SrNiSi3 (I4mm), r2SCAN structure by r²SCAN + Boltzmann transport with a constant mean free path (remark: not checked against measurements) → three-axis-averaged transverse orbital Δρ/ρ(0) at Bℓ = 100 T nm (ℓ the mean free path) 1.4 %, three-axis-averaged transverse orbital Δρ/ρ(0) at Bℓ = 1000 T nm (ℓ the mean free path) 35 %, longitudinal orbital magnetoresistance Δρ/ρ at Bℓ = 100 T nm, averaged over three axes 0.69 %, longitudinal orbital magnetoresistance Δρ/ρ at Bℓ = 1000 T nm, averaged over three axes 14 %
Li2AuSn2 (I41/amd), r2SCAN structure by HSE06 + Boltzmann transport with a constant mean free path (remark: not checked against measurements) → three-axis-averaged transverse orbital Δρ/ρ(0) at Bℓ = 100 T nm (ℓ the mean free path) 2.6 %, three-axis-averaged transverse orbital Δρ/ρ(0) at Bℓ = 1000 T nm (ℓ the mean free path) 52 %, longitudinal orbital magnetoresistance Δρ/ρ at Bℓ = 100 T nm, averaged over three axes 1.1 %, longitudinal orbital magnetoresistance Δρ/ρ at Bℓ = 1000 T nm, averaged over three axes 16 %
Pd3As (I-4), r2SCAN structure by LAK + Boltzmann transport with a constant mean free path (remark: not checked against measurements) → three-axis-averaged transverse orbital Δρ/ρ(0) at Bℓ = 100 T nm (ℓ the mean free path) 2.9 %, three-axis-averaged transverse orbital Δρ/ρ(0) at Bℓ = 1000 T nm (ℓ the mean free path) 89 %, longitudinal orbital magnetoresistance Δρ/ρ at Bℓ = 100 T nm, averaged over three axes 1.1 %, longitudinal orbital magnetoresistance Δρ/ρ at Bℓ = 1000 T nm, averaged over three axes 26 %
K3Hg11 (Immm), r2SCAN structure, axes a < b < c by r²SCAN + Boltzmann transport with a constant mean free path (remark: not checked against measurements) → three-axis-averaged transverse orbital Δρ/ρ(0) at Bℓ = 100 T nm (ℓ the mean free path) 7.2 %, three-axis-averaged transverse orbital Δρ/ρ(0) at Bℓ = 1000 T nm (ℓ the mean free path) 130 %, longitudinal orbital magnetoresistance Δρ/ρ at Bℓ = 100 T nm, averaged over three axes 4.0 %, longitudinal orbital magnetoresistance Δρ/ρ at Bℓ = 1000 T nm, averaged over three axes 47 %